formula  space group  case  method  distance between the Zr-B neighbours that the load stretches most (at 0% shear strain) [Å]  distance between the Zr-B neighbours that the load stretches most (at 1.4% shear strain) [Å]  distance between the Zr-B neighbours that the load stretches most (at 3.5% shear strain) [Å]  distance between the Zr-B neighbours that the load stretches most (at 7% shear strain) [Å]  distance between the Zr-B neighbours that the load stretches most (at 10.5% shear strain) [Å]  distance between the Zr-B neighbours that the load stretches most (at 14% shear strain) [Å]
B2Zr  P6/mmm  AlB2-type structure, in shear on (10-10) along [0001], other stresses relaxed  r2SCAN  2.549  2.567  2.596  2.647  2.701  2.759